PBEsol gives Sr,Mo-codoped polar orthorhombic HfO₂ (Pca2₁) with 6.25% Sr and 6.25% Mo on the cation sites (stress-free, one quasi-random Hf28Sr2Mo2O64 cell) a mean static k value at fixed strain of 26.3, a static relative permittivity ε_r along the long axis a at constant strain of 22.4, a b-axis static k value at fixed strain of 29.3 and a low-frequency dielectric constant along [001], the polar axis, at constant strain of 27.2.

r2SCAN gives an O atom (bonded to 1 In and 3 Zn; 2.92 Å from the defect) at an O vacancy holding one H (charge -1; as H on metal; the missing O was bonded to 1 In and 3 Zn; nearest metals Zn at 2.2 Å, Zn at 2.2 Å, Zn at 2.2 Å, In at 2.3 Å and Zn at 2.7 Å) in amorphous In-Zn oxide (In:Zn = 1:1) (remark: not checked against measurements; a learned potential made the glass; it may ionize in a larger cell; metals trap two of the electrons, and in HSE06 such forms are almost never as stable as charge +1; without the cell's charged background, about 0.2 eV higher per unit of positive charge; with the core hole its sign may differ) an initial-state contribution to the O 1s binding energy shift from the average over O atoms in the defect-free film of -0.05 eV and a ΔE_B(O 1s, initial state) with respect to the same site in the defect-free cell of 0.24 eV.

r²SCAN+rVV10 predicts that the etch step (*Si)2(*SiI)SiI + HF(g) → (*Si)2(*SiI)SiF + HI(g) (HF replacing I) on (2×1)-reconstructed Si(100) surface with each dimer atom capped by a single I (1.18 nm² cell) (remark: includes the strain of a crowded layer) has a newly formed Si–F bond distance in the product state of 1.60 Å.

r2SCAN gives Nb-substituted R3m InGaZnO₄ (Ga-site fraction 4%, dopant density 4.9×10²⁰ cm⁻³) (crystal with Ga and Zn in separate layers, periodic array of neutral dopants, at the undoped r2SCAN lattice, site symmetry m, no spin-orbit coupling) (remark: the same calculation in HSE06 missed its lab check; the Fermi level is uncertain) a Fermi level with the valence band maximum set to zero of 2.865 eV and an absorption-edge blueshift of 1.122 eV.

r2SCAN gives a free-standing 1.14 nm thick (110) film of tungsten disilicide (WSi₂) [I4/mmm, #139] (5 atomic layers, with 5.6 N atoms/nm² adsorbed in an ordered layer on the top face, 300 K, current along [1-1-1]) (remark: not checked against measurements) a ballistic conductance per unit width of 5.93 G₀/nm, an area-normalized ballistic conductance of 0.404 ×10¹⁵ S/m², a ballistic G/A as a fraction of the bulk value of 2.65, an electrical conductivity normalized to the bulk value for the same constant relaxation time of 1.06 and a G_bal/G_bal,clean along the same crystal direction of 1.01.

HSE06 ΔSCF on r²SCAN geometries gives a Ga atom (neighbours O at 1.78, 1.82 and 1.85 Å; H at 1.66 Å; nearest metal Zn at 2.75 Å; 1.66 Å from the defect) at an O vacancy holding one H (charge +1; as H on metal; the missing O was bonded to 2 Ga and 1 Zn; nearest metals Ga at 1.8 Å, Ga at 1.9 Å, Zn at 2.6 Å, Zn at 2.9 Å and Ga at 3.3 Å) in Ga-Zn-O in the amorphous phase (Ga:Zn at. ratio 1:1) (remark: not checked against measurements; a learned potential made the glass; without the cell's charged background, about 0.2 eV higher per unit of positive charge) a core-electron binding energy shift ΔCEBE of Ga 2p from the Ga mean in the defect-free film of -0.17 eV.

HISS predicts that a complex of one oxygen vacancy and 2 hydrogen atoms near the interface of orthorhombic-phase HfO₂(100) on amorphous SiO₂ (0.7 Å into the orthorhombic HfO2 from interface 1) (remark: one site in one model; a metastable level in HSE06; the same calculation in HSE06 missed its lab check) has an E(+2/+1) − E_v, orthorhombic HfO₂ of 5.75 eV and an E(+1/0) − E_v, orthorhombic HfO₂ of 4.27 eV.

HSE06 gives Ca_Pb in tetragonal lead titanate (with the pure elements as reservoirs) (remark: not checked against measurements) a defect formation energy E^f for a mid-gap Fermi level of -4.38 eV, a thermodynamically stable charge state at E_F = E_VBM + E_g/2 of 0.00 e and a formation energy (charge 0, Fermi level at VBM) of -4.38 eV.

r²SCAN+rVV10 predicts that the band of the rock of CH3 bonded to Si (mixed with the wag of SiH2 bonded to C and Si; 2 modes per cell) at the reacting site after the step SiH3CH3(g) → SiH2CH3* + H* (at the two atoms of one dimer (bare Si and bare Si)) on clean Si₀.₂₅Ge₀.₇₅(001) with the 2×1 reconstruction (2.5 nm² cell) (remark: the product may have lower forms) has a fraction of the band's vibrational character from the assigned motion of 63 %.

HSE06-D3(BJ)//r²SCAN+rVV10 gives the etch reaction LaF3(s) + Htfac(g) → LaF2(tfac)(g) + HF(g) (tfac = trifluoroacetylacetonate) of LaF₃ (bulk) [P-3c1] (remark: only r2SCAN+rVV10 has a lab check's verdict) an overall reaction energy, normalised to the number of atoms removed of 3.91 eV.

LAK on r²SCAN geometries gives AlSb (F-43m) with Ge on 6.25% of the Sb sites (1.1×10²¹ cm⁻³) (periodic array of neutral dopants, at the undoped r2SCAN+rVV10 lattice, no spin-orbit coupling) (remark: not checked against measurements) an E_VBM − E_F (pristine host, rigid bands, equal hole concentration) of 0.281 eV and a DOS(E_F) of the pristine host under equivalent rigid-band hole doping of 6.1e+21 per eV per cm³.

r²SCAN+rVV10//rev-vdW-DF2 gives the elementary step Hf(NH₃)Br* → Hf(NH₂)Br* + H* at the Hf/N-terminated (100) surface of HfN (remark: this method puts whole depositions too far uphill) a Δ_rE for separately adsorbed species of -1.98 eV.